First-principles data

1. Co(CH2CHCH2)(CO)3 adsorbed on Co(0001): rev-vdW-DF2 (remark: a ligand is bound by another atom than usual) d_max(Co-C) within the adsorbate 2.03 Å